| Crystal | Symmetry | Method | Strongest IR peak position [1/cm] | Infrared intensity IIR of the strongest IR-active phonon [km/mol] | Total intensity of the IR-active modes [km/mol] | Largest ωLO among the polar modes [1/cm] |
|---|---|---|---|---|---|---|
| ZnTiNb2O8 | #3 | DFT (r2SCAN) | 526 | 2940 | 21740 | 850 |
| 6H-CdI2 | #156 | r2SCAN+rVV10 and r2SCAN | 85 | 213 | 251 | 150 |